DFT results

near-interface Si vacancy at SiO2 on Si(001) (model 3), 8.8 Å into the Si from interface 2, Si coordination 4; HSE06 (remark: one site in one model; a nearby site is lower; a lower state of another sort isn't counted; the defect moves or rebonds away from this site; the carrier is trapped on other atoms nearby; this method missed its lab check); effective U for charge state -1 0.33 eV
defect of charge +2 consisting of holes self-trapped as a peroxide in an amorphous oxide of indium, gallium and zinc in the atomic ratio 5:1:3, localized within a few Å of a VBM O site, initially with d(O–Zn) = 1.89 Å and d(O–In) = 2.07, 2.24, 2.24 Å; r2SCAN (remark: a learned potential made the glass; not checked against measurements, and a related check on crystals missed; a single hole may be bound too weakly; one site in one model; the holes would rather be in the valence band); defect correlation energy U_eff 0.55 eV
one N atom replacing one O atom in amorphous In-Ga oxide (In:Ga atomic ratio 2:1), mean across sites; HSE06 (relaxed in HSE06) (remark: a learned potential made the glass; not checked against measurements, and a related check on crystals missed); defect correlation energy U_eff -0.08 eV
interstitial hydrogen near the interface between amorphous HfO2 and the underlying amorphous In2O3, host a-HfO2, depth from interface 2: 5.4 Å, bonded neighbors: 1 O at q = +1, 2 Hf at q = -1; HISS (remark: one site in one model; the same calculation in HSE06 missed its lab check); effective U for charge state 0 -4.73 eV
a-HfO2/a-InGa3Zn2O8 interface with a nearby oxygen vacancy, mixed Ga/Hf/Zn coordination (1/1/1), 0.7 Å inside a-InGa3Zn2O8 from interface 2; HSE06 (remark: one site in one model; not converged with the cell's size; a lower structure may be missing; this method missed its lab check); effective U for charge state +1 -1.31 eV
interstitial O2 molecule in amorphous In-Ga-Zn oxide (In:Ga:Zn = 4:1:1), at a site next to a void, relaxing in charge state 0 to triplet O2 with one O–In bond of 2.49 Å and the other O not bonded to any metal; r2SCAN (remark: a learned potential made the glass; not checked against measurements, and a related check on crystals missed; one site in one model; includes a lasting rearrangement of the glass); defect correlation energy U_eff 0.06 eV
an O vacancy near the interface of amorphous Al2O3 on amorphous SiO2, 0.5 Å into the amorphous SiO2 from interface 1, at a site bonded to 1 Al + 1 Si; HISS (remark: one site in one model; the same calculation in HSE06 missed its lab check); effective U for charge state +1 -1.26 eV
N on O's site in amorphous Ga-Zn oxide (Ga:Zn = 1:5), at an O site originally bonded to Ga at 1.84 Å, Zn at 1.96 Å, Zn at 2.06 Å, Zn at 2.15 Å; HISS (remark: a learned potential made the glass; not checked against measurements, and a related check on crystals missed; a single hole may be bound too weakly; one site in one model); defect correlation energy U_eff 0.39 eV
amorphous indium gallium oxide (In:Ga = 3:1 in atomic ratio) with interstitial oxygen, peroxide site, bond lengths at q = 0: O(1)–Ga 2.07 Å, O(1)–In 2.25 and 2.61 Å, O(2)–In 2.05 and 2.19 Å; r2SCAN (remark: a learned potential made the glass; not checked against measurements, and a related check on crystals missed; a single hole may be bound too weakly; one site in one model); defect correlation energy U_eff -0.18 eV
O interstitial in amorphous InGaZnO4, at a site where it rests at charge 0 as a peroxide ion, with O bonded to Ga at 2.00 Å, Zn at 2.28 Å, and O bonded to Ga at 1.93 Å, Zn at 2.14 Å, In at 2.43 Å; HSE06 (relaxed in HSE06) (remark: a learned potential made the glass; not checked against measurements, and a related check on crystals missed; one site in one model; includes a lasting rearrangement of the glass; a lower form of another sort isn't counted); defect correlation energy U_eff -1.32 eV
•Ga≡N3 defect near the interface of SiO2 on polar-face Al0.25Ga0.75N, 0.6 Å into Al0.25Ga0.75N from its metal-face (0001) plane, which forms interface 1 with SiO2; HSE06 (remark: one site in one model; this method failed its lab check on Si and SiC); effective U for charge state 0 0.66 eV
O vacancy near the interface of SiO2 on the polar faces of GaN, interface 2 between GaN (N face, (000-1)) and amorphous SiO2, 1.4 Å into the SiO2, 2 Si nearest neighbours; r2SCAN (remark: one site in one model; includes a wider rearrangement of the stack; not converged with the cell's size; the same calculation in HSE06 missed its lab check); effective U for charge state +1 -2.36 eV
+2 charge state of a peroxide created by self-trapping of holes in a-In-Ga-O (In-to-Ga ratio of 1 to 2), on atoms at most a few Å from an O site at the VB maximum, starting bond distances to Ga/In/In = 1.80/2.13/2.20 Å; r2SCAN (remark: a learned potential made the glass; not checked against measurements, and a related check on crystals missed; a single hole may be bound too weakly; one site in one model); defect correlation energy U_eff -0.32 eV
molecule of O2 occupying an interstice in an amorphous oxide of Ga and Zn in the atomic ratio 2:1, at a site next to a void, relaxing in charge state 0 to triplet O2 with one O–Zn bond of 2.44 Å and the other O not bonded to any metal; DD-PBE0 (remark: a learned potential made the glass; not checked against measurements, and a related check on crystals missed; one site in one model); defect correlation energy U_eff 0.18 eV
a-Al2O3/a-In3GaZn2O8 interface with a nearby oxygen vacancy, 0.4 Å from interface 2 in a-Al2O3, coordinated by 2 Al and 2 Zn; HSE06 (remark: one site in one model; a lower structure may be missing; this method missed its lab check); effective U for charge state +1 -2.22 eV
amorphous indium zinc oxide (In:Zn = 2:1 in atomic ratio) with interstitial oxygen, site that forms a peroxide in charge state 0, with O–In bond lengths of 2.20 and 2.26 Å for one O and 2.18, 2.26 and 2.31 Å for the other; r2SCAN (remark: a learned potential made the glass; not checked against measurements, and a related check on crystals missed; a single hole may be bound too weakly; one site in one model); defect correlation energy U_eff 0.09 eV